Computed values

titanium molybdenum nitride TiMoN [No. 109], (110) slab, 7.4 Å film by vdW-DF-C09 -> vacuum work function 3.22 eV
(010)-oriented Ta3CN2 surface [No. 8], 4.4 Å film by r²SCAN -> vacuum work function 4.28 eV